DFT results

With r2SCAN+D3(BJ), we obtain for S3Sb2 [P2_1/c] ((010)-plane biaxial strain: +1.6%, cell clamped out of plane) an energy relative to the unstrained cell of 2.969 meV/atom and a mean in-plane stress, positive in tension of 1.101 GPa.

Calculations on O2Se [Pmc2_1] ([010] axis strained uniaxially by +3%) with r2SCAN+D3(BJ) yield a calculated smallest direct gap of 4.410 eV.

With vdW-DF2, we obtain for BaSbO3 [P-1] (remark: doubtful) a hole mass (harmonic mean over directions) of 0.718 m_e.

With r2SCAN+SOC, we obtain for CuIr2Ta [I4/mmm] a volume of 14.4 Å³ per atom.

Calculations on Fe2NiPt5 [I4/mmm] with DFT (r2SCAN) yield a formation energy of -0.29 eV per atom.

Calculations on IrMnPtV [Pmmm] with DFT (PBEsol) (remark: doubtful; without LO-TO splitting) yield a highest zone-center phonon of 245 cm⁻¹.

Calculations on Ga2O5Zn2 [R3m] (keeping the Cd2Ga2O5 lattice) with SCAN yield a calculated smallest direct gap of 0.972 eV.

With DFT (r2SCAN), we obtain for CHf2 [P4_2/mnm] a resistivity from phonons at 300 K (in the basal plane) of 32.19 μΩ cm, a resistivity from phonons at 300 K (along c) of 19.15 μΩ cm, an electron-phonon coupling constant λ of 0.401 and an electrons' mean free path at 300 K of 5.241 nm.